{"formula": "β-silicon nitride", "sg": "P6_3/m", "case": "point defect Pd_Si, net magnetization 1 μB (q = -3), 0 μB (q = -4)", "xc": "DD-r2SCAN", "remark": "an unsure charge correction; such values missed their lab check", "PL FWHM (0 K, hole capture, initial charge -4) [eV]": 0.48}
{"formula": "polar orthorhombic (Pca21) ZrO2 with Al on 6.25% of the cation sites and compensating vacancies on 1.56% of the O sites", "case": "stress-free, one quasi-random Zr30Al2O63 cell", "xc": "r2SCAN+rVV10", "remark": "not checked against measurements", "isotropic aggregate bulk modulus, (K_V + K_R)/2 [GPa]": 198, "Hill shear modulus, G_H [GPa]": 86}
{"formula": "vacuum-separated ZrO2 (112) slab containing 8 cation planes and constructed from the tetragonal structure (space group P42/nmc)", "case": "indexed using lattice constants 3.6 × 3.6 × 5.2 Å, uncoated, variable-cell relaxation in plane, as-cut area basis", "xc": "one-shot HSE06 on r2SCAN+rVV10 orbitals and geometries", "remark": "not checked against measurements; the film left that phase as it relaxed, and what it became depends on the search; the k-mesh can miss a band edge", "two-surface average ionization energy (IE) [eV]": 7.67, "electron affinity averaged over both surfaces [eV]": 2.48, "theoretical band gap E_g (counting any surface states) [eV]": 5.2}
{"formula": "gas-phase dissociative electron attachment e⁻ + SnMe2Et → SnMe2⁻ + C2H5", "xc": "ωB97M-V//ωB97X-D3(BJ)", "remark": "not checked against measurements", "thermochemical threshold at 0 K [eV]": 0.76}
{"formula": "gallium(III) phosphide (GaP)", "case": "V_P-V_Ga pair, charge +2, spin 1, about Cs symmetry, nucleus: P with 3 Ga at 2.35 to 2.36 Å, 3.67 Å from the atom with the most spin, mean of 2 alike", "xc": "PBEsol on HSE06 geometries", "remark": "the isotropic part lacks core polarization; in a test radical the isotropic part was over 25% off the all-electron value", "isotropic ³¹P hyperfine coupling constant [MHz]": 195, "³¹P dipolar HFC A_dip (A∥ = A_iso + 2A_dip) [MHz]": 52.8}
{"formula": "Si27C18O45H54 model of organosilicate glass (SiCOH) with a methyl-to-silicon ratio of 2:3", "case": "one N2 molecule", "xc": "transition-state theory on PBE0-D3(BJ) on r2SCAN+rVV10 geometries", "remark": "not checked against measurements; the glass is a bond-switching model; uncertain by an order of magnitude or more; a real film may be far more permeable; in some cells the top is approximate, as no saddle converged, or the gas only turns or shifts at the saddle, or what the saddle joins is unconfirmed, or one of the path's saddles is unconfirmed, so the barrier may be too low", "lg P at 25 °C (permeability P in mol/(m·s·Pa), dilute permeant, median over 5 cells)": -18.0, "lg P at 200 °C (permeability P in mol/(m·s·Pa), dilute permeant, median over 5 cells)": -16.6, "lg P at 400 °C (permeability P in mol/(m·s·Pa), dilute permeant, median over 5 cells)": -15.8}
{"formula": "In-Ga-Zn oxide (amorphous, 2:1:1 metal atomic ratio)", "case": "O atom (bonded to 3 In and 1 Ga at 1.96 to 2.35 Å), pristine structure from quench run 1", "xc": "r2SCAN", "remark": "such values missed their lab check; a learned potential made the glass", "oxygen-17 quadrupolar coupling C_Q [MHz]": 3.66, "η (EFG)": 0.41}
{"formula": "silicon (Si)", "case": "vacancy-assisted diffusion of substitutional arsenic on silicon sites, path: the lowest for long-range travel, charge -1", "xc": "r2SCAN", "remark": "a change of spin could lower the barrier; this method missed its lab check", "E_m(ΔV/V_0 = -1.5%, hydrostatic strain) [eV]": 1.271, "E_m(ΔV/V_0 = +1.5%, hydrostatic strain) [eV]": 1.470, "lowest migration barrier over all orientations under -2% biaxial strain in the (001) plane [eV]": 1.150, "lowest migration barrier over all orientations under +2% biaxial strain in the (001) plane [eV]": 1.508, "migration energy at -1% strain under uniaxial stress along [110], most favorable orientation [eV]": 1.310, "migration energy at +1% strain under uniaxial stress along [110], most favorable orientation [eV]": 1.359}
{"formula": "reaction Mo(C6H6)2* → Mo(cyclo[CCHCHCHCHCH])(C6H6)* + H* on Mo(110)", "xc": "rev-vdW-DF2", "remark": "this method missed its lab check", "E_TS − E_IS, with the adsorbed reactant as initial state [eV]": 0.67, "transition-state energy relative to the gas-phase reactant [eV]": -1.36}
{"formula": "F-covered W(110) at a coverage of 14.2 F atoms/nm², starting from the clean surface", "case": "reaction F(g) → F(surface), surface unit cell of 0.85 nm²", "xc": "r2SCAN+rVV10", "remark": "this method missed its lab check", "average ΔE of reaction over the coverage range from zero to the present coverage [eV]": -5.02}
{"formula": "Ru + OH dissociation channel of the isolated Ru(OH) molecule", "xc": "r2SCAN-D4//ωB97X-D3(BJ)", "remark": "not checked against measurements; an atom's spin-orbit lowering may be too small", "BDE at 0 K [eV]": 3.35}
{"formula": "In-Ga-Zn oxide (amorphous, 2:1:3 metal atomic ratio)", "case": "O atom (of those within 4 Å) whose 1s level changes most at an O vacancy (charge +2)", "xc": "HSE06 ΔSCF on r2SCAN geometries", "remark": "not checked against measurements; a learned potential made the glass; without the cell's charged background, about 0.2 eV higher per unit of positive charge; some sites include a lasting rearrangement of the glass", "average O 1s chemical shift from the mean oxygen binding energy in the defect-free film (8 sites) [eV]": 0.34, "O 1s BE shift vs. the defect-free film's O mean (lowest of 8 sites) [eV]": -0.29, "highest O 1s core-level shift among 8 sites, relative to the mean O 1s binding energy of the defect-free film [eV]": 1.23}
{"formula": "LuCu5", "sg": "F-43m", "case": "r2SCAN structure", "xc": "HSE06", "ρ₀λ product (constant mean free path approximation) [×10⁻¹⁶ Ω m²]": 12.1}
{"formula": "Si(SiH3)Cl⁻ formation by electron attachment to gas-phase Si(SiH3)Cl2 with loss of a neutral chlorine atom", "xc": "CCSD(T)//ωB97X-D3(BJ)", "remark": "not checked against measurements", "thermochemical threshold at 0 K [eV]": 1.85}
{"formula": "gas-phase reaction Ru(tmm)(CO)2 + Si(OH)(CH3)(OSiH3)2 → RuH(OSi(CH3)(OSiH3)2)(tmm)(CO)2", "case": "second reactant: a molecular model of a silanol beside a methyl; surface modeled: a low-k organosilicate; tmm: trimethylenemethane", "xc": "transition-state theory with Eckart tunneling on PW6B95-D3(BJ)//ωB97X-D3(BJ)", "remark": "not checked against measurements; in ωB97M-V at 300 °C it's limited by the product's own Gibbs energy, so only an upper bound; the pair has a much lower bound form, so the molecule may stay on the site instead; a species has a lower, rearranged form; needs a change of spin, so may be far slower; a species is a high-lying triplet, not what would really form", "log10 of the singlet-channel high-pressure limiting rate coefficient in cm³ molecule⁻¹ s⁻¹ at 100 °C": -36.5, "log10 of the singlet-channel high-pressure limiting rate coefficient in cm³ molecule⁻¹ s⁻¹ at 200 °C": -32.0, "log10 of the singlet-channel high-pressure limiting rate coefficient in cm³ molecule⁻¹ s⁻¹ at 300 °C": -29.0, "log10 of the singlet-channel high-pressure limiting rate coefficient in cm³ molecule⁻¹ s⁻¹ at 400 °C": -26.8}
{"formula": "amorphous InGaZnO4", "case": "O atom (bonded to 2 In and 2 Zn; 3.28 Å from the defect) at an O vacancy holding one H (charge +1; as H on metal; the missing O was bonded to 1 In and 3 Zn; nearest metals Zn at 1.9 Å, Zn at 2.0 Å, In at 2.0 Å, Zn at 2.8 Å and Zn at 3.3 Å)", "xc": "LAK on r2SCAN geometries", "remark": "such values missed their lab check; a learned potential made the glass; includes a lasting rearrangement of the glass", "oxygen-17 quadrupolar coupling C_Q [MHz]": 2.26}
{"formula": "α-cristobalite SiO2(101) with 4.9 single silanols per nm²", "case": "C atom (in C5H15N2Si; bonded to 3 H and N; one of 4 alike) of the adsorbed product of the step O-H* + SiMe2(NMe2)2 → O-SiMe(NMe2)2* + CH4, coverage 0.61 per nm²", "xc": "PBEsol ΔSCF on r2SCAN+rVV10 geometries", "remark": "not checked against measurements; the product may have lower forms", "ΔBE(C 1s) relative to C bonded to 3 H and 1 N in Me2Si(NMe2)2(g) [eV]": 0.07}
{"formula": "amorphous SiBCN containing 8 atomic percent hydrogen (modeled as Si28B24N54C8H10)", "case": "reaction Si-N + NH3 → Si-NH2 + H-N of one molecule with one Si-N bond, for a single 1.71 Å bond selected for its low transition-state energy, attacked Si coordinated by 2 N and 1 C, leaving N by 3 Si at 112° and 114° to that bond", "xc": "r2SCAN+rVV10", "remark": "barely checked against measurements; the glass is a bond-switching model; this glass's gap and easiest reactions may be those of defects; probably about 0.2 eV too low, to judge by coupled cluster on molecules; the attacked bond doesn't fully break", "E(TS) − E(free molecule) − E(empty glass) [eV]": -0.40, "ΔE‡ relative to the molecule's lowest minimum beside the bond [eV]": 1.48}
{"formula": "isolated N⁰–Mo⁰ atom pair", "case": "lowest-energy state found, zero impact parameter, as a function of c.m. collision energy", "xc": "scalar-relativistic MP2", "remark": "not checked against measurements", "minimum internuclear distance at a collision energy of 1000 eV [angstrom]": 0.4194}
{"formula": "polar orthorhombic (Pca21) ZrO2 with Y on 6.25% of the cation sites and compensating vacancies on 1.56% of the O sites", "case": "Zr30Y2O63 SQS supercell, one configuration, matched to the polar phase's (001) plane at -3% biaxial strain, own lowest-energy orientation", "xc": "r2SCAN+rVV10", "average Bader charge of Y [e]": 2.23, "average Bader charge of Zr [e]": 2.68, "average Bader charge of O [e]": -1.35}
{"formula": "amorphous AlOF", "case": "reaction AlI2* + F* + HI(g) → AlI3* + HF(g) at a top Al atom (originally bonded to 4 F and 2 O), rebuilt surface, 1.39 nm² simulation cell", "xc": "HSE06-D3(BJ)//r2SCAN+rVV10", "remark": "not checked against measurements; a state may be metastable; one site of one small amorphous model", "ΔE_uptake of the ligand [eV]": 1.26}
{"formula": "electron-impact fragmentation of H3PO4 gas into the anion HOPO2OH⁻ and the atomic cation H⁺", "case": "parent molecule: phosphoric acid", "xc": "PBE0-D3(BJ)//ωB97X-D3(BJ)", "remark": "not checked against measurements", "thermochemical threshold at 0 K [eV]": 14.27}
{"formula": "Σ19 (116)[1-10] symmetric tilt grain boundary in fcc Ir", "xc": "PBEsol + spin-orbit coupling + Landauer transport", "remark": "the same calculation in r2SCAN missed its lab check; may include another fault beside the boundary; may depend on the cell's size", "specific resistance [fΩ m²]": 0.685, "average reflection probability R [%]": 57.1, "Landauer conductance per unit area [×10¹⁵ S/m²]": 0.8335}
{"formula": "hexagonal lanthana", "case": "point defect V_O, charge -2, spin 1, on the O site with 4 La at a mean 2.39 Å, about C3v symmetry, nucleus: La with 6 O at 2.37 to 2.85 Å, 3.75 Å from the atom with the most spin, mean of 3 alike", "xc": "PBEsol on HSE06 geometries", "N↑ − N↓ in the atom's Voronoi cell [electrons]": 0.172}
{"formula": "Li2PdIn", "sg": "F-43m", "case": "(110) top surface, current along [1-10], single crystal with fully diffuse surfaces", "xc": "r2SCAN + a Boltzmann size-effect model", "remark": "not checked against measurements; its bulk resistivity comes from a calculation that missed its lab check", "ρ_film (5 nm, 295 K) [uOhm cm]": 14.3, "ρ_film (10 nm, 295 K) [uOhm cm]": 11.5, "ρ_film (20 nm, 295 K) [uOhm cm]": 9.93}
{"formula": "180° ferroelectric domain wall lying in the (21-30) plane of wurtzite Zn0.750Mg0.250O", "case": "IDB* with kinks 2.5 u.c. apart, migration step = shift of the existing kinks, one random sample, N = 216 sites", "xc": "r2SCAN on r2SCAN+rVV10 geometries", "remark": "not checked against measurements", "domain wall energy [mJ/m²]": 177}
{"formula": "the aqueous cleavage of the Si-N bond of Si(OH)3-NHSiH3 (a cluster model of silicon nitride) by water (helped by NH3)", "case": "3 further explicit waters, etchant at 1 mol/L, associative path", "xc": "ωB97M-V/C-PCM//B3LYP-D4", "remark": "this method missed its lab check", "ΔG_RC relative to isolated reactants (T = 25 °C) [kJ mol⁻¹]": 32.1, "G_rel of the 1st TS (forming Si–O bond, 25 °C, zero at separated reactants) [kJ mol⁻¹]": 55.1, "G(first intermediate, adduct) − G(separated reactants) at 25 °C [kJ mol⁻¹]": 58.5, "free energy of intermediate 2 (an adduct) with respect to the isolated reactants at 25 °C [kJ mol⁻¹]": 46.9, "Gibbs free energy of TS3 (H transfer) relative to the separated reactants at 25 °C [kJ mol⁻¹]": 68.6, "ΔG(separated reactants → adduct IM3) at 25 °C [kJ mol⁻¹]": 36.8}
{"formula": "cubic boron arsenide (BAs)", "sg": "F-43m", "case": "[111] tensile deformation with full transverse and shear relaxation", "xc": "r2SCAN", "true stress in tension at 15% strain [GPa]": 28.2, "true stress in tension at 16.2% strain [GPa]": 27.8, "true stress in tension at 17.5% strain [GPa]": 26.4}
{"formula": "AlH2F on the (111) surface of rhodium", "xc": "RPBE//rev-vdW-DF2", "remark": "the same calculation in rev-vdW-DF2 missed its lab check; a bond is so stretched that an adsorbate may be little more than its pieces", "adsorption energy ΔE_ads (exothermic negative) [eV]": -2.95, "ΔE_f (vs. Al(s), HF(g), H2(g)) [eV]": -3.37}
{"formula": "Mg substituting for Hf at the 180° domain wall on (010) in ferroelectric orthorhombic (Pca2_1) Hf0.5Zr0.5O2", "case": "defect in charge state -2 at (0, 0, 0) of the nonpolar parent phase's cell, one per 53 Å² of wall, cations ordered in alternate (001) layers, tetragonal pattern conserved, polar layers in registry", "xc": "r2SCAN+rVV10", "remark": "not checked against measurements; uncorrected for its images' field, which can attract the wall", "absolute energy difference between the two domains [eV]": 0.000}
{"formula": "amorphous In-Ga-Zn oxide (In:Ga:Zn = 1:2:1)", "case": "O vacancy holding one H (charge 0; as H on metal; the missing O was bonded to 1 In and 2 Zn; nearest metals Zn at 1.8 Å, Zn at 1.8 Å, In at 2.6 Å, Ga at 3.3 Å and Ga at 3.7 Å)", "xc": "HSE06 on r2SCAN geometries", "remark": "not checked against measurements; a learned potential made the glass; this form is never the stable one in HSE06", "overall ESR hyperfine broadening from In, Ga and H nuclei (standard deviation σ) [mT]": 861.8, "RMS field spread σ_B of the whole In, Ga and H EPR hyperfine pattern about its center of gravity (largest single-nucleus contribution excluded) [mT]": 7.3, "spin delocalization (participation ratio, fraction of the ~170-atom cell)": 0.023}
{"formula": "water-solvated anion C3H6NO3⁻", "case": "singlet, protonated at alcohol O; ligand, in any protonation state: L-serinate", "xc": "B3LYP-D4/C-PCM with 12 explicit outer waters", "average number of hydrogen bonds donated to outer-sphere water molecules": 1.7, "average number of solute–outer water hydrogen bonds with the solute as acceptor": 6.7}